Simulation summary

Within DFT-r2SCAN, the (001) surface of SbAlTe3 [P-1] (21.5 Å film) is found to have an E_surf of 0.03 J/m^2.
Within DFT-PBEsol, Ga8Sn(110) [No. 139] (6.1 Å film) is found to have an E_surf of 0.66 J/m^2.